* ZrTiB4 (P6/mmm), 2 + 2 superlattice: DFT-PBEsol theoretical band gap 0.00 eV
* monoclinic Ge2TeSe6 (C2/m): DFT-HSE06 theoretical band gap 0.00 eV
* hexagonal Ba3B2Ti3O12 (P-62m), (0001) biaxial strain, ε = +1.6%: optB88-vdW theoretical band gap 2.26 eV
* tetragonal Au-Ni-Zn compound AuNi2Zn (I-4m2): HSEsol theoretical band gap 0.00 eV